According to HSE, Ir_Si in α-quartz silica (charge -3, spin 1, about C1 symmetry, nucleus: O with 2 Si at 1.58 to 1.68 Å, 3.23 Å from the atom with the most spin) (remark: the ground state is unsure) has a spin-up minus spin-down p occupation in the atom's PAW sphere of 0.008 electrons.